DFT results

At the r2SCAN level, ScPdP [Pnma, No. 62] shows a shear modulus of 75 GPa and a Young's modulus of 192 GPa. At the r²SCAN+rVV10 level, olivine-type Ca2SiSe4 shows a bulk modulus of 40 GPa. At the r²SCAN+rVV10 level, RuCd8Sn7Sb8As8 [P1, No. 1] shows a net moment of 0.0 μB per atom. At the HSE06 level, HgInGaS4 [I-4, No. 82] shows a computed least direct gap of 2.38 eV. At the r2SCAN level, Y4Pt3Ga(201) surface [Pm, No. 6] shows a surface energy of 1.3 J/m². At the r2SCAN level, MgNi4O6(130) surface [Cmcm, No. 63] shows a surface energy of 1.0 J/m². At the the study of a defect in HSE06 (with r²SCAN+rVV10's lattice and size correction) level, Si at the As position in As2Te2S [R-3m, No. 166] shows a defect's donor level by HSE06, below the conduction-band bottom of 0.08 eV, a defect's acceptor level by HSE06, above the valence-band top of 0.92 eV and a defect's deepest level by HSE06, from the nearer band edge of 0.08 eV. At the r2SCAN level, Ba3ZnO4(010) surface [Pnma, No. 62] (on: cation) (remark: with the H2O split) shows an adsorption energy of H2O on a metal or metalloid ion of -2.30 eV and an adsorption energy of CO on a metal or metalloid ion less that of H2O of 2.04 eV.